DFT results

When MgSnH6 [P312] is calculated with PET-MAD-S 1.6 (machine-learned potential), the elastic constant C44 is 34.09 GPa, the Poisson's ratio (Hill average) is 0.181, the longitudinal speed of sound in a polycrystal is 4.872 km/s, the transverse speed of sound in a polycrystal is 3.041 km/s and the elastic Debye temperature is 448.9 K.

When Ag1 Au1 Mg1 [I4mm, tetragonal] is calculated with MACE-MPA-0 (machine-learned potential), the elastic constant C44 is 42.56 GPa and the Poisson's ratio (Hill average) is 0.374.

When Ca1 N1 Pt1 [P42/mmc, tetragonal] is calculated with SevenNet-l3i5 (machine-learned potential), the elastic constant C44 is 27.45 GPa, the Poisson's ratio (Hill average) is 0.311, the longitudinal speed of sound in a polycrystal is 4.253 km/s, the transverse speed of sound in a polycrystal is 2.227 km/s and the elastic Debye temperature is 288.8 K.

When Ir2 Mn1 Ni1 Ta2 Zn2 [P-4m2, tetragonal] is calculated with PET-OMat-S (machine-learned potential), the elastic constant C44 is 109.1 GPa, the Poisson's ratio (Hill average) is 0.353, the longitudinal speed of sound in a polycrystal is 4.642 km/s, the transverse speed of sound in a polycrystal is 2.210 km/s and the elastic Debye temperature is 304.8 K.

We ran PET-OMat-S (machine-learned potential) on La9Ru2Sn3 [P-3m1] and found that its elastic constant C44 is 20.64 GPa, its Poisson's ratio (Hill average) is 0.274, its longitudinal speed of sound in a polycrystal is 3.127 km/s, its transverse speed of sound in a polycrystal is 1.745 km/s and its elastic Debye temperature is 181.4 K.

When Ge2 Mn1 V1 Zr2 [P-4m2, tetragonal] is calculated with GGA-PBEsol (remark: doubtful), the elastic constant C44 is 77.56 GPa and the Poisson's ratio (Hill average) is 0.289.

We ran r²SCAN on Pd2TeSe6 [P-31m] and found that its elastic constant C44 is 21.86 GPa, its Poisson's ratio (Hill average) is 0.319, its longitudinal speed of sound in a polycrystal is 3.394 km/s, its transverse speed of sound in a polycrystal is 1.751 km/s and its elastic Debye temperature is 208.3 K.

When Co1 Ta1 Ti1 W1 [F-43m, cubic] is calculated with GGA-PBEsol, the elastic constant C44 is 88.16 GPa, the Poisson's ratio (Hill average) is 0.309, the longitudinal speed of sound in a polycrystal is 5.158 km/s, the transverse speed of sound in a polycrystal is 2.713 km/s and the elastic Debye temperature is 368.9 K.

When Ge2 In3 O14 Sr3 Ta1 [P321, trigonal] is calculated with SevenNet-0+D3(BJ) (machine-learned potential), the elastic constant C44 is 20.32 GPa, the Poisson's ratio (Hill average) is 0.394, the longitudinal speed of sound in a polycrystal is 4.560 km/s, the transverse speed of sound in a polycrystal is 1.906 km/s and the elastic Debye temperature is 259.6 K.

We ran MACE-MPA-0 (machine-learned potential) on Li1 O6 Pb2 Sc1 [P-31m, trigonal] and found that its elastic constant C44 is 53.74 GPa, its Poisson's ratio (Hill average) is 0.290, its longitudinal speed of sound in a polycrystal is 5.341 km/s, its transverse speed of sound in a polycrystal is 2.903 km/s and its elastic Debye temperature is 409.2 K.

We ran PET-MAD-S 1.6 (machine-learned potential) on Pd4Ag2AlZn [P4/mmm] and found that its elastic constant C44 is 69.49 GPa, its Poisson's ratio (Hill average) is 0.328, its longitudinal speed of sound in a polycrystal is 4.293 km/s, its transverse speed of sound in a polycrystal is 2.170 km/s and its elastic Debye temperature is 293.1 K.

When boron sulfide [P3121, trigonal] is calculated with MACE-MPA-0+D3(BJ) (machine-learned potential), the elastic constant C44 is 25.95 GPa, the Poisson's ratio (Hill average) is 0.231, the longitudinal speed of sound in a polycrystal is 5.033 km/s, the transverse speed of sound in a polycrystal is 2.976 km/s and the elastic Debye temperature is 375.7 K.